PET-OMat-S (machine-learned potential) run on monoclinic ScIn2Al2GaN6 in Cm, no. 8 finished: formation energy per atom = -0.78 eV per atom
vdW-DF-cx run on BiSbTe3 in C2/m, sheet, 1 layer (remark: doubtful: it includes the strain energy of another functional's geometry) finished: formation energy per atom = -0.10 eV per atom